Q: What does WC give for La10Sn6ICl in P-31m (remark: doubtful: it includes the strain energy of another functional's geometry)?
A: The energy of mixing from La5Sn3I and La5Sn3Cl in the P63/mcm structure is 3.447 meV/atom.